DFT results

r2SCAN+rVV10 and r2SCAN predicts that MgHgSe2 (No. 33) (remark: signs depend on the cell's orientation) has a piezoelectric charge coefficient d15 of -18.7 pC/N, a piezoelectric charge coefficient d24 of -16.3 pC/N, a piezoelectric charge coefficient d31 of -5.1 pC/N, a piezoelectric charge coefficient d32 of -4.1 pC/N and a piezoelectric charge coefficient d33 of 8.1 pC/N.
r2SCAN+U and HSE06 predicts that Ba2CoSi2O7 (P-421m) (remark: signs depend on the cell's orientation) has a piezoelectric charge coefficient d14 of 1.6 pC/N and a piezoelectric charge coefficient d36 of -1.8 pC/N.
r2SCAN gives Cu2MgSiSeS3 (No. 8) (remark: signs depend on the cell's orientation) a piezoelectric charge coefficient d11 of 0.2 pC/N, a piezoelectric charge coefficient d12 of 0.1 pC/N, a piezoelectric charge coefficient d13 of -0.3 pC/N, a piezoelectric charge coefficient d15 of 4.8 pC/N, a piezoelectric charge coefficient d24 of -3.0 pC/N and a piezoelectric charge coefficient d26 of -1.1 pC/N.
r2SCAN+rVV10 and r2SCAN predicts that BaCaZnAs2 (No. 36) (remark: signs depend on the cell's orientation) has a piezoelectric charge coefficient d15 of 5.1 pC/N, a piezoelectric charge coefficient d24 of 14.3 pC/N, a piezoelectric charge coefficient d31 of 2.6 pC/N, a piezoelectric charge coefficient d32 of 13.5 pC/N and a piezoelectric charge coefficient d33 of -22.5 pC/N.
r2SCAN predicts that BeSiAsP (No. 9) (remark: signs depend on the cell's orientation) has a piezoelectric charge coefficient d11 of -0.3 pC/N, a piezoelectric charge coefficient d12 of -0.1 pC/N, a piezoelectric charge coefficient d13 of 0.0 pC/N, a piezoelectric charge coefficient d15 of 2.1 pC/N, a piezoelectric charge coefficient d24 of -2.1 pC/N and a piezoelectric charge coefficient d26 of 0.1 pC/N.
r2SCAN predicts that Ca4Ta6O19 (No. 197) (remark: signs depend on the cell's orientation) has a piezoelectric charge coefficient d14 of -55.3 pC/N.
r2SCAN+U and HSE06 predicts that VAs2O7 (No. 4) (remark: signs depend on the cell's orientation) has a piezoelectric charge coefficient d14 of 3.5 pC/N, a piezoelectric charge coefficient d16 of 6.5 pC/N, a piezoelectric charge coefficient d21 of -2.1 pC/N, a piezoelectric charge coefficient d22 of 4.0 pC/N, a piezoelectric charge coefficient d23 of -5.6 pC/N and a piezoelectric charge coefficient d25 of -3.7 pC/N.
r2SCAN predicts that Cu2MgSiSe2S2 (Fmm2) (remark: signs depend on the cell's orientation) has a piezoelectric charge coefficient d15 of -1.5 pC/N, a piezoelectric charge coefficient d24 of 5.3 pC/N, a piezoelectric charge coefficient d31 of -4.3 pC/N, a piezoelectric charge coefficient d32 of 2.2 pC/N and a piezoelectric charge coefficient d33 of 3.8 pC/N.